Computed values

With anisotropic Eliashberg theory in PBEsol, we obtain for AlB2-type NbB2 (space group P6/mmm) a superconducting critical temperature Tc (anisotropic Migdal–Eliashberg) of 9.2 K. When it is measured, the superconducting temperature is 0.6 K (AlB2 type).
With r²SCAN with the gap of G₀W₀@r²SCAN, with independent particles, we obtain for CaBi2O4 (space group P-1) (gap: G0W0, wavelength: 193, period: 100, width: 30, height: 150) a refractive index n of the film at 193 nm of 2.34 and an optical constant k of the film at 193 nm of 1.24.
Calculations on Cu3AgP8 (space group P21) with r²SCAN yield a modulus of elasticity in shear of 49 GPa and a Young modulus of 124 GPa.
Calculations on the (210) surface of TiTc2Si (space group Fm-3m) with r²SCAN yield a workfunction of 4.1 eV.
Calculations on CdV4O11 (space group C2/m) with r²SCAN yield a K0 of 39 GPa.
Calculations on Cd2GeSiAs4 (space group I-4) with r²SCAN+rVV10 yield a modulus of elasticity in shear of 32 GPa and a Young modulus of 84 GPa.
Calculations on mcconnellite (CuCrO2) (temperature: 300) with r²SCAN+U yield a r2SCAN+U BTE 4ph share of heat-carrying phonon scattering at room temperature of 16.0 % and a MFP above which phonons contribute half of κL at room temperature from the Boltzmann transport equation with r²SCAN+U of 119.8 nm.
Calculations on B3O2F5 (space group P21/c) with r²SCAN yield a clamped-ion dielectric permittivity ε(∞) of 1.86, a frequency of the softest optical mode at the Brillouin-zone center of 8 cm⁻¹ and a maximum zone-center phonon frequency with LO-TO splitting of 1495 cm⁻¹.
Calculations on ZnIn2GeN4 (space group I-42m) with r²SCAN yield an εs of 12.
Calculations on AlNOF4 (space group P21) with HSE yield a calculated bandgap of 4.9 eV.
With r²SCAN+rVV10, we obtain for an In4Se(210) slab (space group I4/m) a surface energy γ of 0.5 J/m2.
With Boltzmann transport at a constant relaxation time (r²SCAN's bands fitted to HSE06's, with spin-orbit coupling), we obtain for Cu2O3 (space group Fdd2) (temperature: 600, bands: hse06, doping: 21) a CRTA Seebeck coefficient α at an n-type doping level of 10²¹ cm⁻³ and 600 K of -116 μV K⁻¹, an inertial (conductivity) effective mass at 10²¹ electrons/cm³ and 600 K of 1.29 mₑ, a Fermi surface complexity factor at an electron concentration of 10²¹ cm⁻³ and 600 K of 2.2, a doping-optimized n-type power factor at 600 K for a 10 fs scattering time of 31.4 μW/(cm K²), a maximum n-type power factor along the best axis at 600 K (τ = 10 fs) of 43.5 μW/(cm K²) and a ratio of the maximum n-type power factor along the best axis to the worst-axis power factor at the same carrier concentration and 600 K of 2.4.
With r²SCAN, we obtain for rock-salt RaSe (space group Fm-3m) (temperature: 300) a lattice thermal conductivity κL in the c direction at room temperature from the phonon BTE with the r2SCAN functional of 4.82 W/mK.
Calculations on the (10-13) surface of MgTaN2 (space group P63/mmc) with r²SCAN yield a surface energy γ of 2.3 J/m2.
With r²SCAN+U with independent particles and r²SCAN+U's gap, where absorption reaches 1 per μm, we obtain for Sr2YFeO6 (space group P21/c) a threshold energy hν for an absorption coefficient of 1 per micron of 1.45 eV.
Calculations on HgSe (space group Pnma) (carriers: electrons) with HSE yield a smallest principal electron effective mass (HSE06) of 0.17 mₑ, a HSE06 electron effective mass along the heaviest direction of 0.98 mₑ, an assured conduction-band density of states effective mass at the HSE06 level of 0.96 mₑ, a Nv*K* (electrons, HSE06) of 6.1, an assured electron Fermi-surface complexity factor Nv*K* at the HSE06 level of 6.1 and a smallest HSE06-calculated vertical energy difference between the electron band and the next band near the CB edge of 0.00 eV.
With HSE, we obtain for LaLuSc2Te6 (space group Cmc21) a ν (strongest IR line, HSE06) of 185 cm⁻¹, an IR intensity of the strongest mode (HSE06) of 743 km/mol per formula unit, a HSE06 total integrated infrared absorption intensity per unit volume of 10.34 km/mol per Å³, a HSE06 intensity of the strongest IR band as a share of the total IR intensity of 21 % and a highest Γ-point phonon frequency without LO–TO splitting (HSE06) of 249 cm⁻¹.
Calculations on CsCuO (space group Ibca) with r²SCAN+U yield a total magnetic moment per atom of 0.0 μ_B/atom.
With Boltzmann equation in PET-MAD, on a structure that the potential relaxed and DFT didn't, we obtain for Al2S3 (space group Imm2) (temperature: 300) a fractional contribution of the wave-like channel to κph at room temperature from the BTE using a machine-learning potential (MLP) of 0.46 %, a 4-phonon scattering normalised by total scattering for heat-transporting modes at room temperature (phonon Boltzmann equation, MLFF) of 9.8 %, a phonon mean free path at which the normalized cumulative κL reaches 0.5 (BTE with an MLFF, T = 300 K) of 51.6 nm, a κ_lat (a axis, 300 K, MLIP-BTE) of 28.54 W/mK, a κL along b at room temperature (BTE, MLIP) of 14.20 W/mK and a κL,c(300 K) from MLIP + phonon BTE of 12.19 W/mK.
With r²SCAN's bands fitted to HSE06's (with spin-orbit coupling), we obtain for Rb2LiSb (space group P63/mmc) (temperature: 600, bands: hse06, carriers: holes, doping: 19) a band-gap energy of the bands employed, from HSE06 with spin-orbit coupling (SOC) of 1.09 eV.
With Boltzmann equation in r²SCAN+rVV10, we obtain for ordered Mg0.25Zn0.75Sb (space group Pc) (temperature: 300) a lattice thermal conductivity (κxx + κyy + κzz)/3 at room temperature (r2SCAN, BTE) of 1.61 W/mK, a lattice thermal conductivity along the least conductive direction at room temperature (BTE, r2SCAN) of 1.52 W/mK, an anisotropy factor κ_lat(max)/κ_lat(min) at room temperature from the BTE with the r2SCAN meta-GGA of 1.13, an average phonon broadening relative to mode frequency at room temperature from the BTE with the r2SCAN functional of 3.75 % and a ratio of coherence conductivity κc to total lattice thermal conductivity κL at room temperature (BTE with the r2SCAN functional) of 8.96 %.
With a fit to the RPA's screening (on r²SCAN's bands), we obtain for calcite-type ScBO3 (space group R-3c) a screening wavenumber of 1.48 Å⁻¹.
With GGA-PBEsol, we obtain for CaMo2C3 (space group P63/mmc) a mass density of 6.51 g/cm³, a signed distance to the hull of all other phases (positive above) of 333 meV atom⁻¹ and a DOS at EF of 0.65 per eV per atom.
Calculations on 1T-TaS2 with r²SCAN yield a current spin polarisation (positive for majority spin) of 0.00 %, a minimum plasma frequency over all directions of 2.07 eV, a maximum plasma frequency over all directions of 5.70 eV, a resistivity scaling figure of merit ρ0 × λ of 13.4 10⁻¹⁶ Ω m², a ρ × λ (best axis) of 9.6 10⁻¹⁶ Ω m² and a resistivity–mean free path product along the least favorable axis of 59.0 10⁻¹⁶ Ω m².
With r²SCAN, we obtain for Be5Al3B4 (space group P-43m) (spin-orbit: if heavy) a logarithmic average phonon frequency ω_log of 53.4 meV and a λ × mean-squared phonon energy from r2SCAN (SOC correction included, if any) of 919 meV².
With r²SCAN, we obtain for LiCl (space group P63mc) a mass density of 1.72 g/cm³, a signed distance to the hull of all other phases (positive above) of -2016 meV atom⁻¹ and a cohesion energy of 3.51 eV/atom. Measurements on LiCl (Fm-3m) find a density of 2.07 g/cm³ (theoretical density). Measurements on LiCl (NaCl type, Fm-3m) find a cohesive energy of 3.58 eV per atom.
Calculations on HfTiS6 (space group Pm) with HSE06+D3 yield a calculated min. direct gap of 1.50 eV, a mass density of 4.71 g/cm³ and a signed distance to the hull of all other phases (positive above) of 15 meV atom⁻¹.
With r²SCAN+U, we obtain for Cu3PdO3 (space group C2/c) (temperature: 300) a r2SCAN+U BTE 4ph share of heat-carrying phonon scattering at room temperature of 15.5 %, a MFP above which phonons contribute half of κL at room temperature from the Boltzmann transport equation with r²SCAN+U of 50.3 nm and a r2SCAN+U isotope effect P = κ_pure/κ_nat − 1 on the lattice thermal conductivity at room temperature of 3.5 %.
Calculations on FeCo4Ni (space group P-6) with r²SCAN yield a mass density of 8.98 g/cm³, a signed distance to the hull of all other phases (positive above) of 119 meV atom⁻¹, a cohesion energy of 4.65 eV/atom and a DOS at EF of 0.99 per eV per atom.
Calculations on Sc2Ti3O9 (space group Cmc21) with r²SCAN yield an enthalpy of formation of -3.5 eV/atom.
Calculations on O1-CoO2 (space group P-3m1) with r²SCAN+U yield a mass density of 4.80 g/cm³.
With r²SCAN, we obtain for BaBi3O4SeCl (space group P4/nmm) a mass density of 7.71 g/cm³, a signed distance to the hull of all other phases (positive above) of 14 meV atom⁻¹ and a cohesion energy of 4.02 eV/atom.